{"formula": "K2FeC4O4", "sg": "Fddd, orthorhombic", "xc": "r²SCAN", "shear modulus [GPa]": 7.8, "Young's modulus [GPa]": 21.1, "Poisson ratio": 0.35, "density [g/cm³]": 2.23, "hydrostatic bulk modulus [GPa]": 22.1, "universal anisotropy index": 0.65}
{"formula": "Sc6FeCo", "sg": "I4/mmm, tetragonal", "xc": "r²SCAN", "energy of formation [eV per atom]": -0.04}